HSE06 run on C17H11Cl2N3O (P-1) finished: calculated least direct gap = 3.19 eV, calculated band gap with spin-orbit coupling = 3.11 eV